Calculated properties

monoclinic LaTiVO6 (space group No. 8) | r2SCAN | net moment 0.00 μB per atom
orthorhombic Y2MgS4 (space group No. 65) | r2SCAN+rVV10 | net moment 0.00 μB per atom
cubic Ti2C (space group No. 224) | r2SCAN | net moment 0.00 μB per atom
monoclinic MgMo2O7 (space group No. 14) | r2SCAN | net moment 0.00 μB per atom
Mn2SiO4 (space group I-42d) | r2SCAN+U | net moment 0.00 μB per atom
monoclinic MgSi5 (space group No. 11) | r2SCAN | net moment 0.00 μB per atom
monoclinic YScZrO5 (space group No. 14) | r2SCAN | net moment 0.00 μB per atom
hexagonal Zr2TaN3 (space group No. 194) | r2SCAN | net moment 0.00 μB per atom
monoclinic Ti2CO2 (space group No. 15) | r2SCAN+rVV10 | net moment 0.00 μB per atom
monoclinic CoSn2O6 (space group No. 4) | r2SCAN+U+rVV10 | net moment 0.06 μB per atom
TiFePd6 (space group P63/mmc) | r2SCAN | net moment 0.54 μB per atom
tetragonal Pd2S (space group No. 114) | r2SCAN+rVV10 | net moment 0.00 μB per atom